DFT results

Fm$\bar{3}$m Cu(111)/I$\bar{4}$2d CuGaSe$_{2}$(101) junction / r2SCAN+rVV10 (remark: this method failed a lab check: work of separation) / W$_{sep}$ 1.35 J/m2
Pnma SrSnO$_{3}$(101)/Fd$\bar{3}$m Ge(100) junction, fit 3 / r2SCAN+rVV10 / W$_{sep}$ 1.45 J/m2 / shortest interfacial contact distance 1.84 Å / potential step due to the interface dipole -0.483 eV
Fd$\bar{3}$m ZnGa$_{2}$O$_{4}$(111)/Pnna BiTaO$_{4}$(010) junction / r2SCAN+rVV10 / W$_{sep}$ 2.40 J/m2 / shortest interfacial contact distance 1.75 Å / potential step due to the interface dipole 0.234 eV
P6$_{3}$/mmc Ti(0001)/P$\bar{3}$1m CaSb$_{2}$O$_{6}$(10$\bar{1}$2) junction, fit 3 / r2SCAN+rVV10 (remark: this method failed a lab check: work of separation) / W$_{sep}$ 6.38 J/m2
P2$_{1}$3 ZrOS(100)/F$\bar{4}$3m AlAs(100) junction, fit 2 / r2SCAN+rVV10 / W$_{sep}$ 2.58 J/m2 / shortest interfacial contact distance 1.81 Å / potential step due to the interface dipole -2.31 eV
R$\bar{3}$m CdCN$_{2}$(01$\bar{1}$2)/P6$_{3}$mc GaN(11$\bar{2}$0) junction / r2SCAN+rVV10 / W$_{sep}$ 0.859 J/m2 / shortest interfacial contact distance 1.98 Å / potential step due to the interface dipole -0.593 eV
Fm$\bar{3}$m Ag(100)/Fm$\bar{3}$m LiF(100) junction, fit 2 / r2SCAN+rVV10 (remark: this method failed a lab check: work of separation) / W$_{sep}$ 0.368 J/m2
R$\bar{3}$m Bi$_{3}$Se$_{4}$(0001)/Im$\bar{3}$m Ta(110) junction, fit 2 / r2SCAN+rVV10 / W$_{sep}$ 3.30 J/m2 / shortest interfacial contact distance 2.54 Å / ΔΦ (Bi$_{3}$Se$_{4}$ relative to Ta) -0.136 eV